Computed values

* bare Pt(111), reaction HfCl4 → HfCl3* + Cl* at a full inhibitor layer of pyridine (bound by pyridine → C5H4N* + ½ H2; 4.2 per nm²), 1.67 nm² cell: r2SCAN+rVV10 (remark: the inhibitors move aside, over an unknown barrier) Bader charge of the reacting Pt atom at the transition state -0.06 e, Bader charge of the reacting Hf atom at the transition state 2.32 e, Bader charge of the reacting Cl atom at the transition state -0.41 e